Computed values

Crystal & Symmetry & Theory & Remark & Enthalpy of mixing ΔH_mix from the P-6m2 end members HfWN2 and HfWC2 [meV atom⁻¹] \\
\hline
C2Hf3N4W3 & No. 150 & PBE & doubtful: it includes the strain energy of another functional's geometry & -80.12 \\